Calculated properties

| formula | case | theory | remark | length of the shortest molybdenum–molybdenum bond [angstrom] | maximum Mo–Mo bond length [angstrom] | Mo(surface)-N(adsorbate) bond distance [angstrom] |
|---|---|---|---|---|---|---|
| clean Mo(110) | surface Mo atom (bonded to 10 Mo, and to N of the adsorbate; 0.1 Å above the adsorbate-free surface's top heavy atom; one of 3 alike) beside the adsorbed product of the step NMe2* → NMe* + CH3* (earlier: NMe2 is adsorbed alone), 0.89 nm⁻² coverage | r2SCAN+rVV10 | the product may have lower forms | 2.64 | 3.14 | 2.09 |